First-principles data

| formula | space group | case | theory | remark | result |
|---|---|---|---|---|---|
| Ga<sub>3</sub>Ni<sub>2</sub>Dy | P6/mmm | Al at infinite dilution | r2SCAN meta-GGA | it replaces Ga | heat of solution at saturation 0.31 eV; change of volume 0.2 Å³ per solute atom |
| Pd<sub>7</sub>Ca<sub>3</sub>Si<sub>4</sub> (001) | C2/m | terminated by a half-occupied layer of Pd, with Pd and Ca beneath | r2SCAN meta-GGA | - | tensile surface stress averaged over directions 1.0 N/m |
| monoclinic TiLi<sub>3</sub>F<sub>6</sub> (010) | - | terminated by 3 Li, with Li<sub>6</sub>F<sub>12</sub> beneath | r2SCAN+U | - | surface energy 0.50 J/m² |
| columbite-type V<sub>2</sub>NiO<sub>6</sub> (110) | - | VO-terminated, with O beneath | r2SCAN+U | - | filled surface states above valence top 0.40 eV; tensile surface stress averaged over directions -1.7 N/m |